{"formula": "intermetallic Mo7Co", "sg": "Im-3m, cubic", "xc": "HSE06", "theoretical E_gap [eV]": 0.0}
{"formula": "InAlPBi", "sg": "P3m1, trigonal", "case": "at the lattice parameters of InAlPSb", "xc": "WC", "theoretical E_gap [eV]": 0.0}
{"formula": "TeSe2", "sg": "P21, monoclinic", "xc": "HSE06+D3(BJ)", "theoretical E_gap [eV]": 1.4}
{"formula": "PbFBr", "sg": "C2/m, monoclinic", "xc": "DD-PBE0", "theoretical E_gap [eV]": 4.6}